Simulation summary

Formula  Symmetry  System  Method  Result
PtCu$_{3}$  P6$_{3}$/mmc  (0001) facet, 6.3 Å thick film  r2SCAN+SOC  E$_{surf}$ 1.60 J m-2
Pd$_{5}$CuIn$_{2}$  Pbam  neutral point defect V$_\text{Pd}$ (site 3 of 3), supercell of 32 atoms  GGA-PBEsol  electronic density of states near the Fermi level (within about 0.4 eV) 0.408 states/eV per atom
Ca4Pt2Pd  R-3m  (0001) surface, 7.9 Å film  MS1  E$_{vac}$ − E$_{F}$ 2.42 eV
Ag$_{5}$In  R32  point defect Mg$_\text{In}$, sublattice concentration 1/4  GGA-PBEsol  substitutional energy -0.39 eV